WNi4 (space group I4/m), +1.2% uniaxial strain along [110] / r2SCAN meta-GGA / lattice constant c: 3.491 angstrom / density: 12.20 g/cm³ / mean NN distance: 2.499 angstrom / shortest W nearest-neighbour distance: 2.508 angstrom / longest center-to-vertex distance in the W coordination polyhedron: 2.565 angstrom / avg. transverse strain ε_T: -0.405 % [measured: unstrained WNi4 (body-centred tetragonal, I4/m): a = 5.73, c = 3.55 Å]
CaMn₂O₈ (space group P3̄m1) / r²SCAN+D3(BJ) (remark: doubtful) / lattice constant c: 4.993 angstrom
CsHF (space group C2/m) / DFT (PBEsol) (remark: doubtful) / lattice constant c: 8.420 angstrom / mean NN distance: 1.971 angstrom
LaNb₂Ru₃ (space group P4/mmm), +1.6% biaxial strain in the (100) plane / r2SCAN meta-GGA / lattice constant c: 10.93 angstrom / density: 9.437 g/cm³ / mean NN distance: 2.741 angstrom / shortest Ru nearest-neighbour distance: 2.625 angstrom / longest center-to-vertex distance in the Ru coordination polyhedron: 3.218 angstrom / relative change in the (100) interplanar spacing: -0.836 %
Y₃ScO₆ (space group R3̄), +1% uniaxial strain along [11-20] / r2SCAN meta-GGA / lattice constant c: 10.90 angstrom / density: 4.783 g/cm³ / mean NN distance: 2.152 angstrom / shortest Sc nearest-neighbour distance: 2.102 angstrom / longest center-to-vertex distance in the Sc coordination polyhedron: 2.151 angstrom / avg. transverse strain ε_T: -0.318 %
In₅As₄Sb (space group R3m), -1.5% uniaxial strain along [11-20] / r2SCAN meta-GGA / lattice constant c: 53.88 angstrom / density: 5.580 g/cm³ / mean NN distance: 2.657 angstrom / shortest In nearest-neighbour distance: 2.634 angstrom / longest center-to-vertex distance in the In coordination polyhedron: 2.830 angstrom / avg. transverse strain ε_T: 0.427 %
GaAlN₂ (space group R3̄m), +2.4% uniaxial strain along [11-20] / r2SCAN meta-GGA / lattice constant c: 14.30 angstrom / density: 5.780 g/cm³ / mean NN distance: 2.028 angstrom / shortest N nearest-neighbour distance: 2.014 angstrom / longest center-to-vertex distance in the N coordination polyhedron: 2.126 angstrom / avg. transverse strain ε_T: -0.423 %
InGa₂AsSb₂ (space group P3m1), -1.5% biaxial strain in the (10-10) plane / r2SCAN meta-GGA / lattice constant c: 10.51 angstrom / density: 5.588 g/cm³ / mean NN distance: 2.605 angstrom / shortest Ga nearest-neighbour distance: 2.575 angstrom / longest center-to-vertex distance in the Ga coordination polyhedron: 2.649 angstrom / relative change in the (101̄0) interplanar spacing: 1.111 %
CoPdCu₂N (space group P4/mmm) / r2SCAN meta-GGA (remark: doubtful: the run may have ended in a false, metastable or unconverged electronic or spin state) / lattice constant c: 3.687 angstrom / density: 9.019 g/cm³ / mean NN distance: 2.057 angstrom / shortest N nearest-neighbour distance: 1.843 angstrom
ZnMoN2 (space group P63mc), +1% biaxial strain in the (10-10) plane / r2SCAN meta-GGA / lattice constant c: 11.52 angstrom / density: 7.382 g/cm³ / mean NN distance: 1.998 angstrom / shortest Zn nearest-neighbour distance: 1.896 angstrom / longest center-to-vertex distance in the Zn coordination polyhedron: 2.137 angstrom / relative change in the (101̄0) interplanar spacing: -0.554 %
chalcopyrite magnesium germanium phosphide, -1% biaxial strain in the (100) plane / HSE06 hybrid DFT / lattice constant c: 10.51 angstrom / density: 3.026 g/cm³ / mean NN distance: 2.375 angstrom / shortest P nearest-neighbour distance: 2.321 angstrom / longest center-to-vertex distance in the P coordination polyhedron: 2.534 angstrom / relative change in the (100) interplanar spacing: 0.967 % [measured: unstrained MgGeP2 (sphalerite, F-43m): density 2.92 g/cm³ (298 K, X-ray)]
scheelite-type hafnium silicate, -1.2% biaxial strain in the (110) plane / r2SCAN meta-GGA / lattice constant c: 10.34 angstrom / density: 7.831 g/cm³ / mean NN distance: 1.723 angstrom / shortest Si nearest-neighbour distance: 1.642 angstrom / longest center-to-vertex distance in the Si coordination polyhedron: 1.649 angstrom / relative change in the (110) interplanar spacing: 0.889 % [measured: unstrained HfSiO4 (scheelite type, I41/a): a = 4.719, c = 10.433 Å, density 7.76 g/cm³]
FeNi₃Al₄ (space group P4/mmm), +2.4% biaxial strain in the (100) plane / r2SCAN meta-GGA / lattice constant c: 11.66 angstrom / density: 5.898 g/cm³ / mean NN distance: 2.485 angstrom / shortest Fe nearest-neighbour distance: 2.453 angstrom / longest center-to-vertex distance in the Fe coordination polyhedron: 2.453 angstrom / relative change in the (100) interplanar spacing: -2.226 %
Tl2ZrCl4IBr (space group Cm) / r2SCAN meta-GGA (remark: doubtful: two programs disagree under PBEsol) / lattice constant c: 7.340 angstrom
Li₂CuAsS₄ (space group I4̄2m) / HSE06 hybrid DFT (remark: doubtful: two programs disagree under PBEsol) / lattice constant c: 11.03 angstrom
Ga₄N₃As (space group P3m1), +1.5% biaxial strain in the (10-10) plane / r2SCAN meta-GGA / lattice constant c: 11.45 angstrom / density: 5.853 g/cm³ / mean NN distance: 2.019 angstrom / shortest Ga nearest-neighbour distance: 1.954 angstrom / longest center-to-vertex distance in the Ga coordination polyhedron: 2.040 angstrom / relative change in the (101̄0) interplanar spacing: -1.129 %